Calculated properties

According to r2SCAN+rVV10, calcium tetrahydroborate (#84) has a magnetic moment of 0.00 μ_B/atom. According to HSE06 hybrid DFT, Li2Y2CdTe5 (P3m1) has a magnetic moment of 0.00 μ_B/atom. According to r2SCAN+rVV10, BiMnO₂Br (#99) has a magnetic moment of 0.00 μ_B/atom. According to DFT (PBE), LiTi₅Sn₃ (#63) has a magnetic moment of 0.16 μ_B/atom. According to r2SCAN meta-GGA, Ta₂FeB₇ (#166) has a magnetic moment of 0.00 μ_B/atom. At the r2SCAN meta-GGA level, Ti₂MoSi₆ (#21) shows a magnetic moment of 0.00 μ_B/atom. At the DFT (PBE) level, NaAlTe₂ (#33) shows a magnetic moment of 0.00 μ_B/atom. According to r2SCAN+rVV10, SrCrHO₂ (#131) has a magnetic moment of 0.00 μ_B/atom. According to r2SCAN meta-GGA, TiCuSiP (#129) has a magnetic moment of 0.00 μ_B/atom. At the r2SCAN+rVV10 level, ordered PdTe₀.₅Se₁.₅ (#1) shows a magnetic moment of 0.00 μ_B/atom. According to r2SCAN+rVV10, ordered ZrI₀.₅Br₁.₅ (#31) has a magnetic moment of 0.00 μ_B/atom. According to r2SCAN meta-GGA, P₂TeO₇ (#4) has a magnetic moment of 0.00 μ_B/atom.